We ran HSE06 on Cu migration by the interstitial mechanism in WSe2 in P63/mmc (bulk 2H, charge +1) and found that its ΔEm for migration in the (0 0 1) plane is 0.43 eV.

When vacancy-mediated scandium diffusion on the titanium sublattice in anatase TiO2 (q = -5) is calculated with HSE06 (remark: The guest and the vacancy have formal charges of one sign, so they may repel, and be kept together only by the definition), the ΔEm for migration in the (1 0 -1) plane is 2.42 eV and the max. ETS over solute jumps is 2.42 eV.